DFT results

r2SCAN on r2SCAN+rVV10 geometries run on clean (111) surface of rhodium, reacted WOCl4 (split into Cl2OW (on Rh) and 2 × Cl (on Rh)), coverage 1.01 × 10¹⁴ cm⁻² (remark: other products may be lower) finished: adsorbate-modified work function = 5.13 eV
r2SCAN on r2SCAN+rVV10 geometries run on bare C54-phase TiSi2(001), intact adsorbed CF, coverage 0.64 × 10¹⁴ cm⁻² (remark: the thin slab distorts; the surface is metastable, as it has a lower form; at best metastable, as a reacted form is lower) finished: adsorbate-modified work function = 3.97 eV
r2SCAN on r2SCAN+rVV10 geometries run on NH-terminated TiN(111) (1 ML of NH on the sites of the next N layer), reacted MeSO3H (split into CH3O3S (with no bond to the surface) and H (on N)), coverage 1.08 × 10¹⁴ cm⁻² (remark: an idealized termination; other products may be lower) finished: adsorbate-modified work function = 3.87 eV